Calculated properties

* a-SiO2 with a surface OH coverage of 4.1 per nm², reaction [C2H3O2]* + AlMe2(OiPr) → Me* + [C2H3O2]AlMe(OiPr) (AlMe2(OiPr) = isopropoxodimethylaluminium) at a full inhibitor layer of acetic acid (bound by AcOH + OH* → C2H3O2* + H2O; 3.4 per nm²), A = 1.45 nm², P = 10 Pa: transition-state theory on ωB97M-V//r2SCAN+rVV10 (remark: not checked against measurements; an unconfirmed saddle; one patch of a glass that a learned potential made; the slab has a lower form; with estimated vibrations) base-10 logarithm of the unimolecular rate constant from the adsorbed state in s⁻¹ at 250 °C -2.0